We ran HSE06+D3(BJ) on Cu replacing Ag in AgC₄N₃ (Ima2, orthorhombic) (1 in every 4 substituted) and found that its theoretical largest energy gap near the Fermi level is 4.392 eV and its theoretical occupied-unoccupied gap is 4.392 eV. When a neutral Pd monovacancy (11-fold site) in Pd₆Sb₂P (P31m, trigonal) (relative to the pure elements, supercell of 27 atoms) is calculated with DFT-PBEsol, the formation energy is 0.5 eV. When a (101̄1)-oriented Mo₂Ru₅ surface (R3̄m, rhombohedral) (film 9.3 angstroms in thickness) is calculated with EV93, the vacuum work function is 3.9 eV. When a (112̄0)-oriented ordered In₀.₂₅Al₀.₇₅As surface (P3m1, trigonal) (film 6.1 angstroms in thickness) is calculated with HLE16, the valence band maximum below the vacuum level is 6.6 eV. When Sc₆SiSe₃S₂ (C2/m, monoclinic) is calculated with DFT-PBEsol (remark: without LO-TO splitting), the top zone-centre optical mode is 383 cm⁻¹. We ran DFT (r2SCAN) on a (0 1 0)-oriented V₅Si surface (Cmmm, orthorhombic) (film 6.1 angstroms in thickness) and found that its vacuum work function is 5.2 eV. We ran DFT-PBEsol on ordered Cd₀.₂₅Zn₀.₅Hg₀.₂₅Se₀.₇₅Te₀.₂₅ (Cm, monoclinic) and found that its incompressibility is 54 GPa. When As substituting for Te (site 2 of 2) in Ge7S2Se3Te2 (Cm) (1 in 6) is calculated with PET-OMat-S (machine-learned potential), the energy of substitution is 0.4 eV.